crystal	system	theory	remark	result
gaseous Fe(CO)2(NO)2	name: dicarbonyldinitrosyliron	ωB97X-D3(BJ)	-	center-to-ligand Fe-C separation 1.934 Å; center-to-ligand Fe-N separation 1.720 Å; C-Fe-C bond angle 101 °; C–Fe–N angle 107 °; N-Fe-N bond angle 126 °
gaseous Fe(CO)2(NO)2⁺	doublet, cation of: dicarbonyldinitrosyliron	ωB97X-D3(BJ)	-	center-to-ligand Fe-C separation 2.106 Å; center-to-ligand Fe-N separation 1.743 Å; C-Fe-C bond angle 120 °; smallest angle between Fe–C and Fe–N bonds at the same Fe atom 105 °; largest angle subtended at Fe by C and N 106 °; N-Fe-N bond angle 115 °
gaseous Fe(CO)3(N2)⁺	quartet, cation of: tricarbonyl(dinitrogen)iron	ωB97X-D3(BJ)	a ground state's spin is unsure	center-to-ligand Fe-C separation 2.024 Å; center-to-ligand Fe-N separation 2.121 Å; smallest carbon–iron–carbon angle 110 °; largest carbon–iron–carbon bond angle 111 °; smallest angle between Fe–C and Fe–N bonds at the same Fe atom 108 °; largest angle subtended at Fe by C and N 109 °
gaseous FeMe2⁻	quartet, anion of: dimethyliron	ωB97X-D3(BJ)	-	center-to-ligand Fe-C separation 2.060 Å; C-Fe-C bond angle 179 °